Task: estimate the HSE06-D3(BJ)//r2SCAN+rVV10 result for the reaction H* + H* → H2(g) (recombinative desorption) at two neighbouring top atoms (C-H and C-H) on H-passivated 4H-SiC(000-1) (surface supercell of 0.98 nm²) (remark: not checked against measurements).
Answer: overall reaction energy, products separated 4.39 eV

Q: What does rev-vdW-DF2 give for the RhCl3* + Zn* → RhCl2* + ZnCl* step on the (111) surface of Rh (remark: this method puts whole depositions too far uphill)?
A: The ΔE of reaction with adsorbates at infinite separation is -0.08 eV.

Task: estimate the optB88-vdW//rev-vdW-DF2 result for the reaction step Ta(NH2)Br5(ad) → Ta(HBr)(NH)Br4(ad) over ε-TaN(10-11) with nitrogen termination (remark: this method puts whole depositions too far uphill).
Answer: ΔE of reaction with adsorbates at infinite separation 1.41 eV

Q: What does RPBE//r2SCAN+rVV10 give for the reaction O-H* + Hf(NO3)4 → O-Hf(NO3)3* + HNO3 on H/O/TiN(111) with a full O layer on the next-layer N sites and an H:O ratio of 1:3, H sitting on O (supercell area of 0.93 nm²) (remark: not checked against measurements; the gaseous product is hardly bound there)?
A: The ΔE, separated reactants → adsorbed products is 1.60 eV.

Task: estimate the RPBE//rev-vdW-DF2 result for the splitting of adsorbed O2 into 2 adsorbed oxygen atoms on the iridium (111) surface carrying 2.9 CH2CHCH2 species per square nanometer (A = 1.03 nm²) (remark: not checked against measurements).
Answer: ΔE of reaction with adsorbates at infinite separation -2.14 eV

Task: estimate the optB88-vdW//rev-vdW-DF2 result for the reaction C2H6* → 2 CH3* on Si-terminated C54-TiSi2(111) (remark: not checked against measurements).
Answer: ΔE of reaction with adsorbates at infinite separation 0.16 eV

Q: What does rev-vdW-DF2 give for the reaction CO* → C* + O* on Ni/Si-terminated NiSi(111) (remark: not checked against measurements; the surface itself rearranges)?
A: The ΔE of reaction with adsorbates at infinite separation is -1.06 eV.

Task: estimate the rev-vdW-DF2 result for the reaction Rh(acac)(CO)* → Rh(CO)* + acac* on Al/Rh-terminated RhAl(110) (acac: acetylacetonate) (remark: this method puts whole depositions too far uphill).
Answer: ΔE of reaction with adsorbates at infinite separation 0.28 eV

Task: estimate the optB88-vdW//rev-vdW-DF2 result for cyclo[C(CC)CCHCCHCH]* → cyclo[C(CC)CCCCHCH]* + H* on Ru(10-11) (remark: not checked against measurements).
Answer: ΔE of reaction with adsorbates at infinite separation 0.34 eV

Q: What does optB88-vdW//r2SCAN+rVV10 give for the reaction HfCl4 → HfCl3* + Cl* on amorphous HfO2 with 6.7 OH per nm² (1.19 nm² cell) (remark: not checked against measurements; one patch of a glass that a learned potential made)?
A: The ΔE, separated reactants → adsorbed products is -2.37 eV.

Task: estimate the r2SCAN+rVV10 result for the reaction Ru(dmbd)(CO)3 → Ru(dmbd)(CO)2* + CO (Ru(dmbd)(CO)3 = tricarbonyl(2,3-dimethylbutadiene)ruthenium) on OH-terminated amorphous Ta2O5 (4.7 OH nm⁻²) (supercell area of 1.27 nm²) (remark: not checked against measurements; one patch of a glass that a learned potential made; other bonds change too; the slab has a lower form).
Answer: ΔE, separated reactants → adsorbed products 0.03 eV, ΔEr for non-interacting reactants going to non-interacting products 0.29 eV and desorption energy of the gaseous by-product 0.26 eV

Task: estimate the ωB97M-V//r2SCAN+rVV10 result for the reaction O-H* + Ru(EtCp)(dmpd) → O-Ru(EtCp)* + Hdmpd (Ru(EtCp)(dmpd) = (2,4-dimethylpentadienyl)(ethylcyclopentadienyl)ruthenium) on OH-terminated amorphous SiO2 (4.1 OH nm⁻²) (supercell area of 1.45 nm²) (remark: not checked against measurements; one patch of a glass that a learned potential made; the slab has a lower form).
Answer: ΔE, separated reactants → adsorbed products -1.01 eV, ΔEr for non-interacting reactants going to non-interacting products 0.68 eV, ΔE, separated reactants → separated products, annealed surface 0.59 eV and desorption energy of the gaseous by-product 1.69 eV